compound, space group, case, functional, remark, result
clean (110) surface of Mo, -, "reaction Co(C5H5)(CO)* → Co(C5H5)* + CO* (further dissociation; following CoCp(CO)2 → Co(C5H5)(CO)* + CO*; the grafted Co is bonded to three Mo of the surface), 1.12 nm² supercell", r2SCAN+rVV10, -, TS bond length of the Co–C bond that is cleaved 2.62 angstrom; lower-bound estimate of the transition structure's imaginary frequency 117 cm⁻¹
the reaction CH3N(C)CH2C(CH2)O* + O* → CH3N(C)CH2C(CH)O* + OH* on Ni(111), -, -, harmonic transition-state theory on RPBE//rev-vdW-DF2, -, "log₁₀(k1/s⁻¹), forward step, per site with θ = 1 for each adsorbed reactant, T = 200 °C 1.2; log₁₀(k1/s⁻¹), forward step, per site with θ = 1 for each adsorbed reactant, T = 300 °C 3.3; log₁₀(k1/s⁻¹), forward step, per site with θ = 1 for each adsorbed reactant, T = 400 °C 4.8; log10 of the reverse reaction rate per site in s⁻¹ at unit coverages and 300 °C 5.6"
GaSb, -, Ti substituting for Ga (TiGa), HSE06, -, "nearest-neighbour distance dNN of Ti (neighbour: Sb), charge 0 2.70 angstrom; titanium displacement from the lattice site in the 0 charge state 0.15 angstrom; nearest-neighbour distance dNN of Ti (neighbour: Sb), charge -1 2.70 angstrom; titanium displacement from the lattice site in the -1 charge state 0.06 angstrom"
low quartz (SiO₂), -, "defect pair of Ge substituting for Si and a vacancy on the Si sublattice (GeSi–VSi), charge 0, atom: Si with 4 O at 1.62 to 1.65 Å, 3.6 Å from the defect", r2SCAN ΔSCF, such values missed their lab check; the frozen core may make Si's shifts 10 to 20% too large, "Si 2p core-level binding energy shift from the defect-free crystal 0.34 eV; Si 2p BE shift due to initial-state effects, relative to the perfect lattice 0.38 eV; final-state term of the Si 2p CLS (referenced to the defect-free bulk) -0.04 eV"
RuAl, Pm3̄m, Co substituting for Ru (CoRu), PBEsol, not checked against measurements; it's magnetic in only some functionals, "E_f − E_f,min for Co sites, Ru-rich limit bounded by zero native defect formation energy 0.26 eV; E_f − E_f,min for Co sites, Al-rich limit bounded by zero native defect formation energy 0.00 eV; E_f − E_f,min for Co sites at mid-range chemical potentials 0.00 eV"
zinc-blende AlAs, F-43m, Cu on Al's site, HSE06, a further charge may be stable; this method missed its lab check, q_max (stable charge states) 0.00 e; lowest stable net charge -2 e
surface dissociation step AlH₃Cl* + * → AlH₃* + Cl* on Al/Sc-terminated Al₃Sc(111), -, -, RPBE//rev-vdW-DF2, -, energy barrier for the surface reaction from the adsorbed initial state 0.34 eV
SrNi₂Al₉, P6/mmm, cell and coordinates from the r²SCAN meta-GGA, r2SCAN + SOC + Boltzmann transport with a constant relaxation time, the same calculation in r2SCAN missed its lab check on Hall coefficients for a constant mean free path; the mean Hall coefficient's sign depends on the scattering that is assumed, "low-field ordinary Hall constant at 295 K for a field applied along the a direction (positive if hole-like) 5.00 ×10⁻¹⁰ m³/C; normal Hall coefficient at 295 K in a weak magnetic field parallel to c (negative for n-type conduction) 1.07 ×10⁻¹⁰ m³/C; ordinary Hall coefficient R0 in the weak-field limit at 295 K, averaged over directions (negative for electron-like carriers) 3.69 ×10⁻¹⁰ m³/C"
amorphous form of InGaZnO₄, -, "Zn atom (bonded to 4 O; 2.98 Å from the defect) at an O vacancy (charge +2; the missing O was bonded to 2 In and 2 Ga; nearest metals Ga at 2.2 Å, In at 2.3 Å, Ga at 2.3 Å, In at 2.7 Å and Zn at 3.0 Å)", LAK on r2SCAN geometries, such values missed their lab check; a learned potential made the glass; includes a lasting rearrangement of the glass, zinc-67 quadrupolar coupling C_Q 35.0 MHz
"Ir(111), with a quarter layer of O in fcc hollows (2×2)", -, "surface Ir atom (bonded to H and 9 Ir; 1.2 Å below the adsorbate-free surface's top heavy atom) beside intact adsorbed SiH2Cl2, coverage 0.98 per nm²", r2SCAN on r2SCAN+rVV10 geometries, "at best metastable, as a reacted form is lower", Ir Bader charge (ground state) -0.04 e; Bader charge of Ir with the core hole (hole charge included) -0.20 e
reaction Al(CH3CH(CH2)CH3)3* → Al(CH3CH(CH2)CH3)2* + CH3CH(CH2)CH3* on Al-terminated θ-CuAl2(001) precovered with 1.6 acac per nm², -, "1.83 nm² cell, acac: acetylacetonate", harmonic transition-state theory on optB88-vdW//rev-vdW-DF2, "the same calculation in rev-vdW-DF2 missed its lab check on clean surfaces' barriers; only an estimate, as no saddle converged; may be too fast, as any rise to the separated fragments isn't counted", "log10 k_fwd (s⁻¹) at 200 °C 9.1; log10 k_fwd (s⁻¹) at 300 °C 9.7; log10 k_fwd (s⁻¹) at 400 °C 10.2; log10(sr) at 300 °C, with sr the reactive sticking coefficient without blocking by the layer -0.7"
gas-phase reaction Hf(CH2SiMe3)(NMe2)3 → Hf(NMe2)3 + CH2SiMe3, -, -, r2SCAN-D4//PBE0-D3(BJ), not checked against measurements, bond-breaking enthalpy at 298 K 319.6 kJ/mol
a-Al₂O₃ (7.2 OH/nm²), -, "Al atom (bonded to 3 Cl, and to O of the surface) of intact adsorbed AlCl3, adsorption density 0.90 nm⁻²", r2SCAN ΔSCF on r2SCAN+rVV10 geometries, "its lab check passed, but had no case like this; one small patch, and a learned potential made the glass; the surface is metastable, as it has a lower form; its calibration, in a metal, may not carry over; a bond of the surface opens", "Al 2p3/2 binding energy (referenced to the vacuum level of the adsorbate-free surface, calibrated to one measured line) 80.04 eV"
As-site-doped InAs (F-43m) with 5.6×10²⁰ Ge atoms per cm³ (3.12% of that sublattice), -, "neutral dopants in a periodic supercell, lattice constants fixed at the undoped r2SCAN+rVV10 values, without SOC", LAK on r2SCAN geometries, the same calculation in HSE06 missed its lab check, "calculated energy gap change due to doping, between the band edges of host character -0.047 eV"
gaseous Al(SiClF2)(CH3)2, -, -, ωB97X-D3(BJ), -, magnitude of the dipole moment 3.55 D
Ta₃N₅, Cmcm, "Ge substituting for Ta (GeTa), 8f site, 6-fold N coordination, ⟨d⟩ = 2.09 Å", HSE06, this charge state isn't settled, "nearest-neighbour distance dNN of Ge (neighbour: N), charge +3 1.90 angstrom; germanium displacement from the lattice site in the +3 charge state 0.29 angstrom; nearest-neighbour distance dNN of Ge (neighbour: N), charge +2 1.88 angstrom; germanium displacement from the lattice site in the +2 charge state 0.30 angstrom; nearest-neighbour distance dNN of Ge (neighbour: N), charge -1 1.85 angstrom; germanium displacement from the lattice site in the -1 charge state 0.14 angstrom"